Formula & Space group & Case & Functional & Remark & Result \\
\hline
Ni(111) (clean surface) & - & ordered monolayer of the amine C6H7N (R-NH2 → RNH2*, R = phenyl), packing density 4.81 molecules/nm², 2 per supercell & optB88-vdW on rev-vdW-DF2 geometries & this kind of calculation missed its lab check; such changes were mostly too negative; noisy by about 0.05 eV & work function shift relative to the uncoated surface -2.71 eV \\
amorphous multicomponent oxide with In, Ga and Zn cations in a mole ratio of 3:2:1 & - & Ga atom (bonded to 4 O; 3.14 Å from the defect) at an O vacancy holding two H (charge 0; as two H on metals; the missing O was bonded to 2 In and 1 Ga; nearest metals Ga at 2.0 Å, In at 2.0 Å, In at 2.2 Å, Ga at 3.2 Å and Ga at 3.4 Å) & LAK on r2SCAN geometries & such values missed their lab check; a learned potential made the glass & ⁷¹Ga QCC (C_Q) -21.3 MHz \\
a-In-Zn-O (cation ratio In:Zn = 1:2) & - & Zn atom (with a share of the trapped electrons; neighbours O at 1.93 and 1.97 Å; nearest metal Zn at 2.47 Å; 1.83 Å from the defect) at an O vacancy (charge 0; the missing O was bonded to 5 Zn; nearest metals Zn at 1.7 Å, Zn at 1.8 Å, Zn at 2.0 Å, Zn at 2.1 Å and Zn at 2.5 Å) & LAK on r2SCAN geometries & such values missed their lab check; a learned potential made the glass; it may ionize in a larger cell & QCC C_Q for Zn-67 42.3 MHz; η$_Q$ 0.53 \\
step HCOOH* → HCO* + OH* on the (321) surface of molybdenum precovered with 1.2 PhEt per nm² & - & 1.67 nm² cell, PhEt: ethylbenzene & rev-vdW-DF2 & - & d(C–O) at the transition state for the bond being cleaved 1.88 Å; ν‡ (magnitude of the imaginary frequency, fixed slab) 346 cm^-1; net Bader charge on the adsorbate in the activated complex -1.20 e; E$_{ZPE}$(TS) − E$_{ZPE}$(IS) -0.07 eV \\
Si(100)-2×1 with both atoms of every dimer capped by a single H & - & reaction Si-H* + Sb(NMe2)3 → Si-Sb(NMe2)2* + HNMe2 (ligand exchange on a hydrogen-ended surface), 1.18 nm² surface cell & rev-vdW-DF2//r2SCAN+rVV10 & not checked against measurements; includes a rearrangement after desorption & desorption energy of the gaseous product -0.11 eV \\
bare (111)-oriented Rh & - & band of the antisymmetric N-C stretch of CH3 bonded to N (mixed with the rock of CH3 bonded to N; the lower in wavenumber of 2 such; one mode per cell) at the reacting site after the step SiMe3(NMe2) → SiMe3* + NMe2*, cell area 1.0 nm² & r2SCAN+rVV10 & the product may have lower forms & d$_{avg}$ of the bonds involved in the stretching mode 1.466 Å; bond-parallel Cartesian force constant k$_∥$ between the two bonded atoms 17.8 eV/Å²; weight of the assigned motion in the band 48 % \\
wurtzite GaN & - & Ga vacancy, net charge -3 e & PBEsol (partly with r2SCAN force constants) + T-matrix & not checked against measurements; the defect's scattering is probably a little low; a charged defect's resonance can depend on the cell's size; a lower structure may have been missed; this charge state may not be the stable one & lowest phonon resonance frequency (sharp or broad resonance) in the scattering phase shifts 3.9 THz \\
elementary step Ir(cyclo[CCH$_2$CH$_2$CHCHCH$_2$CH$_2$CH])(ads) → Ir(ads) + cyclo[CCH$_2$CH$_2$CHCHCH$_2$CH$_2$CH](ads) on Ir(111) at an N precoverage of 3.9 nm⁻² & - & surface cell area 1.03 nm² & harmonic transition-state theory on optB88-vdW//rev-vdW-DF2 & the same calculation in rev-vdW-DF2 missed its lab check on clean surfaces' barriers; a lower path may have been missed; DFT didn't follow the whole path; the saddle is mainly another motion than the bond's breaking & lg(k$_{fwd}$/s⁻¹) at 200 °C -16.9; lg(k$_{fwd}$/s⁻¹) at 300 °C -11.5; lg(k$_{fwd}$/s⁻¹) at 400 °C -7.8 \\
amorphous SiOCN network in which 11% of the atoms are hydrogen (simulation cell Si$_{40}$O$_{40}$N$_{18}$C$_{10}$H$_{14}$) & - & reaction Si-N + CH3OH → Si-OCH3 + H-N of one molecule with one Si-N bond, via the lowest-energy TS located among the bonds studied & rev-vdW-DF2 on r2SCAN+rVV10 geometries & barely checked against measurements; the glass is a bond-switching model; probably about 0.2 eV too low, to judge by coupled cluster on molecules; the attacked bond doesn't fully break & reaction barrier measured from the molecule's most stable state beside the bond 0.80 eV \\
hydrogen interstitial (H_i) in a-In-Ga-Zn-O with In:Ga:Zn = 3:1:2 & - & structure 7, 168 atoms per cell, E$_F$ = E$_C$, μ = ½E(H$_2$) & DD-PBE0 & a learned potential made the glass; the activation energy is too high, to judge by measurements & E$_{form}$,min + E$_{mig}$ (long-range), charge +1 0.38 eV \\
alpha-cristobalite SiO$_2$ (101) surface carrying 4.9 × 10¹⁴ single silanols/cm² & - & loss peak (mostly the O-H stretch of OH bonded to Hf; the higher in wavenumber of 2 such) in the infrared difference spectrum (after less before, reacting groups only, field normal to the surface, 20 cm-1 line width) of the step O-HfCl(OH)2* + H2O → O-Hf(OH)3* + HCl (earlier: HfCl4 binds at O-H and loses Cl as HCl, then H2O replaces the grafted group's Cl with OH, releasing HCl (twice)), cell area 1.6 nm² & r2SCAN+rVV10 & not checked against measurements; the product may have lower forms & loss of infrared intensity per cell, expressed as that of a single line of equal height 4.3 km/mol \\
wurtzite AlN & P63mc & Ca on Al's site next to Ti on Al's site, charge -1, spin 1/2, about Cs symmetry, nucleus: Al with 4 N at 1.86 to 1.90 Å, 3.12 Å from the atom with the most spin, mean of 2 alike & r2SCAN on HSE06 geometries & the isotropic part lacks core polarization & ²⁷Al isotropic hyperfine coupling constant 8.30 MHz; ²⁷Al anisotropic hyperfine constant b (A∥ = a + 2b) 0.97 MHz \\
InAs(110) clean surface & - & reaction Bi(CH3)3(g) → Bi(CH3)2* + CH3* (dissociative adsorption; Bi(CH3)2 goes to the As atom and CH3 to the In atom) at two bonded surface atoms (bare In and bare As), 1.57 nm² surface cell & rev-vdW-DF2//r2SCAN+rVV10 & not checked against measurements & ΔE$_{ads}$ before reaction (negative if bound) -0.68 eV; reaction energy with the separated reactants as the zero of energy, to the product -1.02 eV \\
CHOH adsorbed on Ru(0001) precovered with 11.8 F per nm² & - & 1.02 nm² cell & optB88-vdW//rev-vdW-DF2 & the same calculation in rev-vdW-DF2 missed its lab check on clean surfaces & formation energy taking CH$_4$(g), H$_2$O(g) and H$_2$(g) as reference states 1.34 eV \\
HfN & Fm-3m & argon interstitial defect (Ar$_{i}$), Ar occupying the site of a dislodged N atom, at 1 bar Ar partial pressure, if no compound precipitates & RPBE on rescaled r2SCAN geometries & not checked against measurements; the small cell strains the interstitial, raising its energy & log₁₀ solubility of Ar (Ar/host atomic ratio) at 100 °C -191.6; log₁₀ solubility of Ar (Ar/host atomic ratio) at 400 °C -109.2; log₁₀ solubility of Ar (Ar/host atomic ratio) at 800 °C -71.0 \\
hydroxylated w-ZnO(0001) with a bridging OH density of 5.6 nm⁻² & - & band of the Zn-O stretch of OH bonded to Mo and Zn (one mode per cell) at the reacting site after the step O-H* + MoO2Cl2 → O-MoO2Cl* + HCl, cell area 1.1 nm² & rev-vdW-DF2 & not checked against measurements; the slab has an unscreened polarization field; the product may have lower forms & IR intensity per cell with the field normal to the surface 4.1 km/mol \\